{"compound": "K2NaZn2H5C4O14", "space_group": "P2_1/c, #14", "method": "r2SCAN+rVV10", "E_f [eV per atom]": -1.59}
{"compound": "Sr10Si10O", "space_group": "Immm, #71", "method": "r²SCAN", "E_f [eV per atom]": -0.77}